Calculations on the aqueous cleavage of the Si-N bond of Si(NH2)2F-N(SiH3)2 (a cluster model of silicon nitride) by water (3 further explicit waters, in pure water, associative path) with ωB97M-V/SMD//B3LYP-D4 (remark: this method missed its lab check) yield an electronic energy of the sixth intermediate relative to the separated reactants (adduct) of -62.0 kJ/mol, an electronic energy of the seventh transition state relative to the separated reactants (Si-N breaks) of -53.9 kJ/mol and an electronic energy of the exit-channel complex relative to the separated-reactant asymptote of -114.0 kJ mol⁻¹.
With ωB97M-V/SMD//B3LYP-D4, we obtain for the aqueous cleavage of the Si-N bond of Si(NH2)3-NHSiH3 (a cluster model of silicon nitride) by acid hydrolysis with H3O⁺ (3 further explicit waters, etchant at 1 mol/L, associative path) (remark: this method missed its lab check) an electronic energy of the sixth intermediate relative to the separated reactants (adduct) of -157.0 kJ/mol, an electronic energy of the seventh transition state relative to the separated reactants (Si-N breaks) of -144.0 kJ/mol and an electronic energy of the exit-channel complex relative to the separated-reactant asymptote of -198.4 kJ mol⁻¹.
Calculations on H3PO4-promoted Si–N hydrolysis of SiH(NH2)2-NHSiH3 (H-rich nitride/polysilazane cluster model) in water (plus 3 explicit H2O, etchant conc. 1 M, proceeding associatively) with ωB97M-V/SMD//B3LYP-D4 (remark: this method missed its lab check) yield an electronic energy of the sixth intermediate relative to the separated reactants (adduct) of -110.3 kJ/mol, an electronic energy of the seventh transition state relative to the separated reactants (H transfer) of -88.2 kJ/mol, an electronic energy of the seventh intermediate relative to the separated reactants (adduct) of -122.8 kJ/mol and an electronic energy of the exit-channel complex relative to the separated-reactant asymptote of -175.4 kJ mol⁻¹.